{"compound": "cubic In4As3P", "space_group": "P-43m", "method": "G0W0 from HSE06 with spin-orbit coupling", "E_inv (G0W0, negative for inverted bands) [eV]": 0.66, "classification margin from one-shot GW [eV]": 0.66}
{"compound": "cubic Pb3SnTe4 (lead tin telluride)", "space_group": "Pm-3m", "method": "G0W0 from HSE06 with spin-orbit coupling", "E_inv (G0W0, negative for inverted bands) [eV]": -0.15, "classification margin from one-shot GW [eV]": 0.15}
{"compound": "monoclinic Pb6S5 (lead sulfide)", "space_group": "C2/m", "method": "G0W0 from HSE06 with spin-orbit coupling", "E_inv (G0W0, negative for inverted bands) [eV]": -0.13, "classification margin from one-shot GW [eV]": 0.07}